{"formula": "clean GaAs(110)", "case": "reaction SiH4(g) → SiH3* + H* (dissociative adsorption; SiH3 goes to the As atom and H to the Ga atom) at two top atoms that face each other across a trough (bare Ga and bare As), 1.35 nm² cell", "xc": "r²SCAN+rVV10", "remark": "not checked against measurements", "E_ads before reaction (negative = bound) [eV]": -0.35, "reaction energy relative to the separated reactants [eV]": -0.28}
{"formula": "unmodified rhodium (111)", "case": "ordered monolayer of the phosphonic acid C12H24F3O3P (R-PO(OH)2 → RPO3H* + ½ H2, R = 12,12,12-trifluorododecyl)", "xc": "BEEF-vdW on rev-vdW-DF2 geometries", "remark": "this kind of calculation missed its lab check", "grafting density giving the lowest per-molecule energy (of 3.22, 4.02 and 4.6) [molecules/nm²]": 3.22}
{"formula": "zinc-blende InAs", "sg": "F-43m", "case": "V on In's site, neutral, 2 unpaired electrons", "xc": "PBEsol (partly with r²SCAN force constants) + T-matrix", "remark": "not checked against measurements; leaves out scattering by the defect's spin or reorientation; the host's gap nearly or wholly closes in this functional", "lowest frequency of resonant phonon scattering, identified from phase shifts, sharp or broad [THz]": 1.8}
{"formula": "reaction Mo((CH3)3CN)2(CH3NCH2)(N(CH3)2)* → Mo((CH3)3CN)2(N(CH3)2)* + CH3NCH2* on Si-terminated Mo5Si3(110)", "xc": "harmonic transition-state theory on rev-vdW-DF2", "remark": "this method missed its lab check on barriers; the barrier may be too low, as DFT didn't follow the whole path", "200 °C forward rate constant, log10(k/s⁻¹)": 10.3, "300 °C forward rate constant, log10(k/s⁻¹)": 10.7, "400 °C forward rate constant, log10(k/s⁻¹)": 11.0, "lg(k_rev/s⁻¹) at 300 °C, site-normalised, unit coverages": -3.2}